orthorhombic MgNi14Ir in Amm2, No. 38 was studied in r2SCAN+SOC, where its magneto-crystalline anisotropy energy density K_MCA equals 0.45 MJ/m³, its magnetic anisotropy ΔE equals 0.033 meV per magnetic atom, its anisotropy field Ba equals 1.7 T, its magnetic hardness parameter equals 1.14 and its theoretical limit of the magnetic energy product (BH)_max equals 87 kJ/m³. MnRuIr2 in P4/mmm was studied in r2SCAN+SOC, where its orbital moment μL of Ru for spins parallel to the c axis equals 0.063 μ_B, its orbital moment μL of Ir for spins parallel to the c axis equals 0.090 μ_B, its μ_orb of Ru (spins ∥ a) equals 0.091 μ_B and its μ_orb of Ir (spins ∥ a) equals 0.107 μ_B. Within HSE06, a Ba monovacancy in trigonal BaNbSbO6 in P-31c, No. 163 is found to have a (2−/−) charge transition level above the VBM of 1.04 eV and a (2−/−) charge transition level below the CBM of 3.17 eV. Within r2SCAN, CaAgSi in P-6m2 is found to have a visible transmittance T_vis at a film thickness of 10 nm of 26 %.